DFT results

[r2SCAN+rVV10] bare Ru(0001), O atom (in O3Ru; bonded to Ru, and to Ru of the surface) of the adsorbed product of the step RuO4 → RuO3* + O*, coverage 0.99 per nm² (remark: the product may have lower forms): bond length O-Ru = 1.85 Å, bond length O-Ru (to the surface) = 1.94 Å, height above the adsorbate-free surface's top heavy atom = 2.0 Å
[r2SCAN+rVV10] TiN(111) with a complete O monolayer at the would-be N positions and 1/3 ML of H bound to O, O atom (bonded to Ru, and to 2 Ti of the surface) of intact adsorbed RuO4, coverage 1.08 per nm² (remark: an idealized termination; partly dissociated, with a bond stretched by over 18%; a bond of the surface opens): bond length O-Ru = 2.01 Å, shortest bond length O-Ti (to the surface) = 1.96 Å, longest bond length O-Ti (to the surface) = 1.97 Å, height above the adsorbate-free surface's top heavy atom = 1.9 Å